We ran r2SCAN meta-GGA on the 121Sb Mössbauer parameters of K2Sb4O11 (space group C2/m) and found that its mean isomer shift against InSb is 8.11 mm/s.